Simulation summary

Formula  System  Theory  Remark  Valence band maximum at the Γ point with respect to the top-surface vacuum level [eV]  Layer-projected weight of the valence band maximum (VBM) on layer 1 from the bottom [%]  Layer-projected weight of the valence band maximum (VBM) on layer 2 from the bottom [%]  CBM at K vs. vacuum (top surface) [eV]  Proportion of the conduction-band-edge state localised in layer 1 from the bottom [%]  Proportion of the conduction-band-edge state localised in layer 2 from the bottom [%]
bilayer of WSiGeN4 (N-Ge-N-W-N-Si-N from the bottom) on MoSi2N4 in AbBcBbA CaAbAaC stacking  stacking written from the bottom layer up, anion sites capitalized, lattice mismatch fully accommodated by strain  r2SCAN+rVV10  not checked against measurements  -4.898  92  8  -3.217  100  0.00